Calculations on xenotime thulium orthophosphate with HSEsol (remark: the highest polar mode's) yield a TO phonon wavenumber at the Brillouin zone centre of 1099 cm⁻¹.

With BLYP, we obtain for bismuthinite (bismuth trisulfide) (space group Pnma, #62) (remark: it relaxed far from the starting structure; the highest polar mode's) a TO phonon wavenumber at the Brillouin zone centre of 284 cm⁻¹.

Calculations on zinc-blende AlP (space group F-43m) with BLYP yield a TO phonon wavenumber at the Brillouin zone centre of 413 cm⁻¹. Experimentally, AlP (F-43m) has a zone-centre TO phonon of 54.6 meV (300 K).

Calculations on alpha-chromic oxide with HSE06 (remark: the highest polar mode's) yield a TO phonon wavenumber at the Brillouin zone centre of 616 cm⁻¹.

Calculations on rubidium chlorate (RbClO<sub>3</sub>) (space group R3m, #160) with r2SCANh (remark: the highest polar mode's) yield a TO phonon wavenumber at the Brillouin zone centre of 977 cm⁻¹.

With revPBE+D3, we obtain for alpha-molybdic oxide (remark: D3 may have made this false; the highest polar mode's) a TO phonon wavenumber at the Brillouin zone centre of 1023 cm⁻¹.

With PBE, we obtain for lanthanum hafnium oxide pyrochlore (remark: the highest polar mode's) a TO phonon wavenumber at the Brillouin zone centre of 474 cm⁻¹.

With PBE0, we obtain for o-terbium manganite (remark: the highest polar mode's) a TO phonon wavenumber at the Brillouin zone centre of 591 cm⁻¹.

With r2SCAN+rVV10, we obtain for 3R-LaCuO<sub>2</sub> (remark: the highest polar mode's) a TO phonon wavenumber at the Brillouin zone centre of 625 cm⁻¹.

Calculations on rock-salt MnO (space group Fm-3m) with RPBE yield a TO phonon wavenumber at the Brillouin zone centre of 159 cm⁻¹. As measured, it has a zone-centre TO phonon of 262 cm⁻¹ (main resonance of two-oscillator fit, IR reflectivity oscillator fit).

With r2SCAN+D3, we obtain for potassium hexafluoroyttrate (K<sub>3</sub>YF<sub>6</sub>) (space group P2<sub>1</sub>/c, #14) (remark: the highest polar mode's) a TO phonon wavenumber at the Brillouin zone centre of 418 cm⁻¹.

Calculations on elpasolite cesium sodium iron chloride with PBEsol (remark: the highest polar mode's) yield a TO phonon wavenumber at the Brillouin zone centre of 242 cm⁻¹.

Calculations on cubic SrF2 (space group Fm-3m) with SCAN yield a TO phonon wavenumber at the Brillouin zone centre of 239 cm⁻¹. As measured, SrF2 (Fm-3m) has a zone-centre TO phonon of 217 cm⁻¹ (fluorite).

Calculations on zinc-blende CuCl (space group F-43m) with optB86b-vdW yield a TO phonon wavenumber at the Brillouin zone centre of 151 cm⁻¹. In the lab, it shows a zone-centre TO phonon of 172 cm⁻¹ (zincblende).

With HSEsol, we obtain for NaCl-type strontium sulphide a TO phonon wavenumber at the Brillouin zone centre of 189 cm⁻¹. Experimentally, it has a zone-centre TO phonon of 194 cm⁻¹ (NaCl type).

Calculations on scheelite-type calcium molybdate with PBE (remark: the highest polar mode's) yield a TO phonon wavenumber at the Brillouin zone centre of 774 cm⁻¹.

With r2SCAN, we obtain for zinc-blende ZnSe a TO phonon wavenumber at the Brillouin zone centre of 204 cm⁻¹. As measured, ZnSe (F-43m) has a zone-centre TO phonon of 205 cm⁻¹ (zincblende).

With B3LYP, we obtain for cubic zirconium oxide (space group Fm-3m, #225) a TO phonon wavenumber at the Brillouin zone centre of 234 cm⁻¹. In experiments on it, the zone-centre TO phonon is 354 cm⁻¹ (fluorite).

With PBE, we obtain for beta-gallium(III) nitride a TO phonon wavenumber at the Brillouin zone centre of 517 cm⁻¹. In the lab, it shows a zone-centre TO phonon of 552 cm⁻¹ (cubic, 298 K, Raman scattering).

With vdW-DF2, we obtain for alpha-cesium chloride (space group Pm-3m, #221) a TO phonon wavenumber at the Brillouin zone centre of 93.1 cm⁻¹. In the lab, it shows a zone-centre TO phonon of 99.3 cm⁻¹.

Calculations on scheelite-type barium tungstate with r2SCAN (remark: the highest polar mode's) yield a TO phonon wavenumber at the Brillouin zone centre of 821 cm⁻¹.

With HSEsol, we obtain for monoclinic KLuW (remark: the highest polar mode's) a TO phonon wavenumber at the Brillouin zone centre of 961 cm⁻¹.

With BLYP, we obtain for K3GdF6 (space group P21/c) (remark: the highest polar mode's) a TO phonon wavenumber at the Brillouin zone centre of 351 cm⁻¹.

Calculations on CdSiP2 (space group I-42d) with revPBE (remark: the highest polar mode's) yield a TO phonon wavenumber at the Brillouin zone centre of 451 cm⁻¹.